DFT results

gaseous Ir(CO)(PH3)⁻, singlet, anion of: carbonyl(phosphine)iridium | ωB97X-D3(BJ) | Ir-C distance 1.810 Å | Ir-P distance 2.169 Å | C-Ir-P angle 129 degrees
gaseous Ir(CO)(NH3)⁺, triplet, cation of: ammine(carbonyl)iridium | ωB97X-D3(BJ) | Ir-C distance 1.910 Å | Ir-N distance 2.144 Å | C-Ir-N angle 180 degrees
gaseous Ir(CO)(N2), name: carbonyl(dinitrogen)iridium | ωB97X-D3(BJ) | Ir-C distance 1.853 Å | Ir-N distance (center to ligand) 2.018 Å | C-Ir-N angle 180 degrees
the transition state of the gas-phase protolysis Ir(EtCp)(chd) + HCl → Ir(chd)Cl + EtCpH, singlet path; EtCpH: 1-ethylcyclopentadiene, chd: 1,3-cyclohexadiene | ωB97X-D3(BJ) | Ir-C distance (breaking bond) 2.21 Å | Ir-C Mayer bond order (breaking bond) 1.81 | H-Cl distance (breaking bond) 2.05 Å | H-Cl Mayer bond order (breaking bond) 0.21 | Ir-Cl distance (forming bond) 3.43 Å | Ir-Cl Mayer bond order (forming bond) 0.18
transition structure for gas-phase silyl-group transfer between Ir(CH₂CHCH₂)(CO)₃ and Si₂H₆ to form Ir(SiH₃)(CO)₃ and SiH₃CH₂CHCH₂, step 2 of the 2-step singlet mechanism | ωB97X-D3(BJ) | Ir-C distance (bond that the reaction breaks) 2.39 Å | Ir-C Mayer bond order (bond that the reaction breaks) 0.25 | Si-Si distance (bond that the reaction breaks) 3.42 Å | Si-Si Mayer bond order (bond that the reaction breaks) 0.05 | Ir-Si distance (bond that the reaction forms) 2.43 Å | Ir-Si Mayer bond order (bond that the reaction forms) 0.75
transition state of the gas-phase protolysis Ir(MeCp)(cod) + HI → Ir(cod)I + MeCpH, singlet path; MeCpH: 1-methylcyclopentadiene, cod: 1,5-cyclooctadiene | ωB97X-D3(BJ) | Ir-C distance (breaking bond) 2.21 Å | Ir-C Mayer bond order (breaking bond) 1.88 | H-I distance (breaking bond) 2.50 Å | H-I Mayer bond order (breaking bond) 0.20 | Ir-I distance (forming bond) 4.02 Å | Ir-I Mayer bond order (forming bond) 0.12
gaseous Ir(CO)3⁻, singlet, anion of: tricarbonyliridium | ωB97X-D3(BJ) | Ir-C distance (center to ligand) 1.888 Å | C-Ir-C angle 120 degrees
reactant complex of the gas-phase ligand exchange Ir(EtCp)(chd) + AlCl3 → Ir(chd)Cl + Al(EtCp)Cl2, singlet; chd: 1,3-cyclohexadiene | ωB97X-D3(BJ) | Ir-C distance (bond that the reaction breaks) 2.21 Å | Ir-C Mayer bond order (bond that the reaction breaks) 1.90 | Al-Cl distance (bond that the reaction breaks) 2.10 Å | Al-Cl Mayer bond order (bond that the reaction breaks) 1.16 | Ir-Cl distance (bond that the reaction forms) 5.09 Å | Ir-Cl Mayer bond order (bond that the reaction forms) 0.00
gas-phase protolysis IrCp(CO)2 + N2H4 → Ir(NH2NH)(CO)2 + CpH | ωB97X-D3(BJ) | Ir-C distance (reacting bond in the first reactant) 2.24 Å | Ir-C Mayer bond order (reacting bond in the first reactant) 1.81 | Hirshfeld charge on the Ir in the first reactant 0.04 e | H-N distance (reacting bond in the second reactant) 1.02 Å | H-N Mayer bond order (reacting bond in the second reactant) 0.99
an intermediate of the gas-phase ligand exchange IrCp(CO)2 + AlH3 → IrH(CO)2 + AlH2Cp, singlet, with both the old and the new bonds | ωB97X-D3(BJ) | Ir-C distance (bond that the reaction breaks) 2.30 Å | Ir-C Mayer bond order (bond that the reaction breaks) 0.76 | Al-H distance (bond that the reaction breaks) 1.84 Å | Al-H Mayer bond order (bond that the reaction breaks) 0.34 | Ir-H distance (bond that the reaction forms) 1.67 Å | Ir-H Mayer bond order (bond that the reaction forms) 0.57
reactant complex of the gas-phase ligand exchange Ir(EtCp)(chd) + AlH3 → IrH(chd) + AlH2(EtCp), singlet; chd: 1,3-cyclohexadiene | ωB97X-D3(BJ) | Ir-C distance (bond that the reaction breaks) 2.21 Å | Ir-C Mayer bond order (bond that the reaction breaks) 2.06 | Al-H distance (bond that the reaction breaks) 1.60 Å | Al-H Mayer bond order (bond that the reaction breaks) 0.94 | Ir-H distance (bond that the reaction forms) 3.46 Å | Ir-H Mayer bond order (bond that the reaction forms) 0.00
product complex of the gas-phase ligand exchange IrCp(CO)2 + Al(CH3)3 → Ir(CH3)(CO)2 + Al(CH3)2Cp, singlet spin state | ωB97X-D3(BJ) | Ir-C distance (bond that the reaction breaks) 2.23 Å | Ir-C Mayer bond order (bond that the reaction breaks) 0.60 | Al-C distance (bond that the reaction breaks) 3.39 Å | Al-C Mayer bond order (bond that the reaction breaks) 0.04 | Ir-C distance (bond that the reaction forms) 2.11 Å | Ir-C Mayer bond order (bond that the reaction forms) 0.88